## Pt_3/TaC(100) (clean surface), most stable configuration found, no reaction with the surface
PBEsol results
remark: the same calculation in r2SCAN+rVV10 missed its lab check
−E_form per atom of the adsorbed cluster, relative to isolated adatoms (positive = stable): 0.50 eV
single-atom removal energy, referenced to an isolated adatom on the surface: 0.74 eV
energy per atom relative to the bulk metal: 0.52 eV

## α-cristobalite SiO2(101) with 4.9 Si-H per nm², reaction Si-H* + BuSH → Si-SBu* + H2 (BuSH = butanethiol), 1.63 nm² cell, gas at 10 Pa
transition-state theory on optB88-vdW//r2SCAN+rVV10 results
remark: not checked against measurements
log10 of the desorption rate constant of the gaseous product in s⁻¹ at 250 °C: 11.1

## amorphous Al2O3 with 7.2 OH per nm², reaction O-H* + MoCl5 → O-MoCl4* + HCl at a full inhibitor layer of isopropanol (bound by iPrOH + OH* → C3H7O* + H2O; 3.6 per nm²), less one molecule per cell,, 1.11 nm² cell
r2SCAN+rVV10 results
remark: not checked against measurements; one patch of a glass that a learned potential made; the slab has a lower form
apparent barrier (transition state vs. separated reactants): -0.27 eV
activation barrier relative to the adsorbed state: 0.73 eV
change in transition-state energy due to the inhibitor (inhibited − uninhibited, most favorable site on each): 1.04 eV
reaction energy from the separated reactants to the adsorbed products: -0.99 eV
reaction energy including product desorption, relative to the separated reactants: -0.80 eV

## single ruthenium adatom on the (111) surface of copper with quarter-monolayer iodine coverage
RPBE results
remark: the same calculation in r2SCAN+rVV10 missed its lab check on metal adatoms; the adatom is metastable, as it's lower once it enters or rearranges the surface; functionals disagree on its spin; the added element's arrangement is assumed
Ead, free-atom reference (negative for exothermic adsorption): -3.521 eV

## sinoite (Si2N2O), vacancy–boron complex (V(O)–B(Si)), charge 0, spin 1/2, about C1 symmetry, nucleus: N with 3 Si at 1.72 to 1.74 Å, 1.74 Å from the atom with the most spin
r2SCAN on HSE06 geometries results
¹⁴N nuclear quadrupole coupling constant: -1.92 MHz
Voronoi atomic spin population ρ: 0.088 electrons

## NiAl(110) (clean surface), I atom (bonded to Ti, and to Al of the surface; one of 2 alike) of intact adsorbed TiI4, adsorption density 1.08 nm⁻²
RPBE ΔSCF on r2SCAN+rVV10 geometries results
remark: its lab check passed, but had no case like this; at best metastable, as a reacted form is lower
I 3d5/2 BE (vs. EF, one-point calibration to experiment): 619.47 eV

## Al2O3 on In3GaZn2O8 (both amorphous), In atom (bonded to 5 O at 2.05 to 2.40 Å; 3.2 Å from the defect's centre; 5.5 Å into the amorphous In3GaZn2O8 from the interface) at an O vacancy (charge +2; 2.8 Å into the amorphous In3GaZn2O8 from the interface) in a stack
r2SCAN ΔSCF on HSE06 geometries results
remark: atoms' shifts narrowly missed their lab check; one small model of the interface; includes a wider rearrangement of the stack; atoms move off their sites
In 3d CLS vs. mean BE inside defect-free a-In3GaZn2O8: 0.49 eV

## wurtzite AlN (P63mc), C on N's site, neutral, 1 unpaired electron, 1e20 defects/cm³, averaged over directions
r2SCAN + T-matrix and Boltzmann transport results
remark: this method missed its lab check; leaves out scattering by the defect's spin or reorientation
lattice thermal conductivity reduction at room temperature: 63 %
additional thermal resistivity at room temperature: 5.0 m K/kW

## bare (111)-oriented Cu2O surface, ordered monolayer of the thiol C11H25NS (R-SH → RS* + H*, R = 11-aminoundecyl, H* on a surface anion), grafting density 3.23 molecules/nm², 1 per simulation cell
rev-vdW-DF2 results
remark: this kind of calculation missed its lab check; such changes were mostly too negative; a non-stoichiometric surface may be more stable; includes a rearrangement of the surface
work function shift relative to the uncoated surface, from the vacuum potential step in the absence of band bending: -1.11 eV

## CoH(PF3)4 on Co/Si-terminated CoSi(100) in the presence of preadsorbed silicon (15.4 × 10¹⁴ atoms/cm²), cell cross-section 1.56 nm^2
rev-vdW-DF2 results
remark: the layer is metastable
max. Co-P bond length (adsorbate): 2.08 Å
max. F-P bond length (adsorbate): 1.58 Å
r(Co–H) within the adsorbate: 1.53 Å

## bare amorphous InGaZnO4, reaction Ta(NMe2)5 → Ta(NMe2)4* + NMe2* (dissociative adsorption), 1.16 nm² cell
transition-state theory on r2SCAN+rVV10 results
remark: this method missed its lab check on barriers; one patch of a glass that a learned potential made; other bonds change too
log10 of the rate constant in s⁻¹ from the adsorbed state at 100 °C: 4.2
log10 of the rate constant in s⁻¹ from the adsorbed state at 200 °C: 5.9
log10 of the rate constant in s⁻¹ from the adsorbed state at 300 °C: 7.0
log10 of the rate constant in s⁻¹ from the adsorbed state at 400 °C: 7.8

## N on O's site in amorphous In-Ga oxide (In:Ga = 1:1), at an O site originally bonded to Ga at 1.90 Å, Ga at 1.92 Å, In at 2.24 Å
r2SCAN results
remark: a learned potential made the glass; not checked against measurements, and a related check on crystals missed; the RPA puts such levels lower in energy; one site in one model; may include the glass's own relaxation; includes a lasting rearrangement of the glass
charge-state transition level (-/+) under the CBM: 0.66 eV

## monolayer GeSe in the SnS structure, biaxial strain: -2%, polarization reversal: uniform, lattice: fixed
r2SCAN results
remark: not checked against measurements; the gap closes away from the polar form, so it's sensitive to the k-mesh
polarisation switching barrier: 448.52 meV per 4-atom cell

## amorphous multicomponent oxide with In, Ga and Zn cations in a mole ratio of 1:2:1, Zn atom (neighbours O at 1.96, 2.00 and 2.09 Å; H at 1.64 Å; nearest metal Zn at 2.81 Å; 1.64 Å from the defect) at an O vacancy holding one H (charge 0; as H on metal; the missing O was bonded to 1 In and 2 Zn; nearest metals Zn at 1.8 Å, Zn at 1.8 Å, In at 2.6 Å, Ga at 3.3 Å and Ga at 3.7 Å)
r2SCAN results
remark: a learned potential made the glass; this form is never the stable one in HSE06
spin-up minus spin-down s-electron count in the atomic PAW sphere: 0.010 electrons
p spin population ρp inside the atom's PAW sphere: 0.009 electrons
d-orbital spin population in the atom's PAW sphere: 0.002 electrons

## ZrO2 in the tetragonal P42/nmc phase with 6.25% gadolinium and 6.25% tantalum substitution on the cation sublattice, unstressed, disorder represented by a single Zr28Gd2Ta2O64 quasirandom cell
LDA results
remark: not checked against measurements
average high-frequency dielectric constant ε∞: 5.57

## interstitial H in amorphous Ga-Zn-O with an Ga/Zn atomic ratio of 5/1, site-averaged, O coordinated to 2 Ga
r2SCAN results
remark: a learned potential made the glass; not checked against measurements
E − ⟨E⟩ over O sites at q = +1: -0.44 eV

## free-standing (011) slab of polar orthorhombic (Pca21) HfO2 with 8 cation layers, polar axis: c, cell: 1x2 (74 Å²), adsorbates: OH⁻ (positive face) and H⁺ (negative face), pairs per cell: 1
one-shot HSE06 on r2SCAN+rVV10 orbitals and geometries results
remark: not checked against measurements; includes the effect of the field from its faces' net charge; rough, as the bare film leaves this phase
adsorption energy ΔE_ads of H2O on the bare slab, normalized per pair of surface charges added (negative if stabilizing): 0.738 eV

## gas-phase dissociative electron attachment e⁻ + Ge(OMe)4 → Ge(OMe)3⁻ + OCH3
r2SCAN-D4//ωB97X-D3(BJ) results
remark: not checked against measurements
thermochemical threshold Eth(0 K): 1.11 eV

## W (Im-3m, #229), (5 5 -2) surface, stepped surface with (110) terraces, unreconstructed
r2SCAN+rVV10 on rescaled PBEsol geometries results
remark: not checked against measurements
work function: 4.48 eV

## B2 LuPd, r2SCAN-relaxed structure
HSE06 results
vF (Fermi-surface average): 9.98 ×10⁵ m/s

## p(2×1)-O/Mo(110) (0.5 ML, threefold hollow), F atom (bonded to C; one of 3 alike) of intact adsorbed hexafluorobutadiene, adsorption density 0.89 nm⁻²
r2SCAN+rVV10 results
remark: a bond of the surface opens
length of the F–C bond: 1.37 Å
z − z(top heavy atom of the adsorbate-free surface): 1.6 Å

## gaseous Ni(CO)2(PF3), name: dicarbonyl(trifluorophosphine)nickel
ωB97M-V//ωB97X-D3(BJ) results
remark: not checked against measurements; the double hybrid and the other functionals disagree
ionization energy without geometry relaxation: 8.36 eV
AIE: 7.64 eV

## Os2Al3 (I4/mmm, #139), Os-rich by 0.2 at.%
PBEsol + transition-state theory with r2SCAN vibrations results
remark: the same calculation in r2SCAN missed its lab check on diffusion in compounds; uses lower magnetic states in which it wasn't relaxed; a lower path may exist
activation energy for net-transport (non-tracer) diffusion of Al in the basal plane at 300 °C: 2.68 eV
log10 of the mass-transport (not tracer) diffusion coefficient of Al in cm²/s at 100 °C in the basal plane: -38.3
log10 of the mass-transport (not tracer) diffusion coefficient of Al in cm²/s at 300 °C in the basal plane: -25.8
log10 of the mass-transport (not tracer) diffusion coefficient of Al in cm²/s at 400 °C in the basal plane: -22.3

## surface-bound CN on the mixed Ru/Si-terminated (110) plane of RuSi with the CsCl crystal structure, cell cross-section 0.97 nm^2
RPBE//rev-vdW-DF2 results
remark: not checked against measurements; the surface itself rearranges
mean formation energy per adsorbate at 8.2 per nm², referenced to CH4(g), NH3(g) and H2(g): 3.38 eV

## gaseous ReCl2⁺, cation of: rhenium dichloride
ωB97M-V//ωB97X-D3(BJ) results
ground-state multiplicity: 5

## the gas-phase ion-pair formation e⁻ + CH2tBu → CH3C(CH)(CH3)2⁺ (rearranged) + H⁻ + e⁻, parent molecule: neopentyl radical
r2SCAN-D4//ωB97X-D3(BJ) results
remark: not checked against measurements
thermochemical threshold Eth(0 K): 8.92 eV

## initially clean Ag(100) after adsorption of 18.1 Br atoms per nm², reaction 1/2 Br2(g) → Br(surface), 1.33 nm^2 surface supercell
RPBE//r2SCAN+rVV10 results
remark: r2SCAN+rVV10 missed its lab check; a rebuilt layer, which a real surface needn't reach
mean energy change of the reaction on going from zero to this coverage: -0.84 eV
mean energy of reaction for raising the coverage from 12.0 per nm² to this value: -0.85 eV

## wurtzite GaN (P63mc), vacancy of N, net spin 0 μB at charge +3 and 1 μB at charge +2
HISS results
remark: one charge is never the lowest (negative U); such values missed their lab check
relaxation energy in charge state +3, from the equilibrium geometry of charge state +2: 0.93 eV
HR factor, q = +3, starting at the q = +2 geometry: 38
accepting-mode phonon energy ħΩ for charge state +3, along the +3/+2 configuration coordinate: 22 meV
relaxation energy in charge state +2, from the equilibrium geometry of charge state +3: 0.99 eV
HR factor, q = +2, starting at the q = +3 geometry: 38
accepting-mode phonon energy ħΩ for charge state +2, along the +3/+2 configuration coordinate: 24 meV

## Ge–O bond cleavage in Ge(OH)3-OSiH3 (a cluster model of SiGe oxide) by HF and H3O⁺ in aqueous solution, 3 more waters included explicitly, 1 mol dm⁻³ etchant with its components already associated, proceeds associatively
ωB97M-V/SMD//B3LYP-D4 results
remark: this method missed its lab check; the change with temperature is unreliable
Gibbs energy of activation at 80 °C taken as the largest increase from the reactants or any preceding minimum: 50.8 kJ mol⁻¹
per-bond log10 TST rate (rate in s⁻¹) for 1 M preassociated etchant at T = 80 °C: 5.4

## amorphous Si3N4 with 4.3 NH2 and 4.3 NH per nm², reaction [C2F3O2]* + Hf(NMe2)4 → NMe2* + [C2F3O2]Hf(NMe2)3 (Hf(NMe2)4 = tetrakis(dimethylamido)hafnium) at a full inhibitor layer of CF3COOH (bound by CF3COOH + NH2* → C2O2F3* + NH3; 3.4 per nm²), 1.16 nm² cell
r2SCAN+rVV10 results
remark: an unconfirmed saddle; one patch of a glass that a learned potential made; the slab has a lower form
Bader charge on the reacting Si atom in the transition state: 3.05 e
Bader charge on the reacting O atom in the transition state: -1.39 e
Bader charge on the reacting Hf atom in the transition state: 2.39 e
Bader charge on the reacting N atom in the transition state: -1.18 e

## fragmentation of the Si(CH3)2(OC(CF3)(CHC(CF3)(O))) adsorbate into surface-bound Si(CH3)(OC(CF3)(CHC(CF3)(O))) and CH3 species on the iridium (111) surface
harmonic transition-state theory on rev-vdW-DF2 results
remark: this method missed its lab check on barriers
log10 kf(200 °C) in s⁻¹: 8.3
log10 kf(300 °C) in s⁻¹: 9.0
log10 kf(400 °C) in s⁻¹: 9.4
log10(k_rev/s⁻¹) at 300 °C, per site at unit coverages: 4.7

## Si(100)-(2×1), with one H on each dimer atom, butylphosphonic acid adsorbed, 1.18 nm² cell
HSE06-D3(BJ)//r2SCAN+rVV10 results
remark: not checked against measurements
energy of molecular adsorption, with negative values meaning bound: -0.80 eV